Calculated properties

| crystal | case | method | dTS(Ru–C) of the bond cleaved in the reaction [Å] | minimum possible magnitude of the transition state's imaginary frequency [cm-1] |
|---|---|---|---|---|
| bare TiN(100) | reaction Ru(chd)(CO)3 → Ru(chd)(CO)2* + CO* (Ru(chd)(CO)3 = tricarbonyl(1,3-cyclohexadiene)ruthenium), 1.16 nm² cell | r²SCAN+rVV10 | 2.26 | 151 |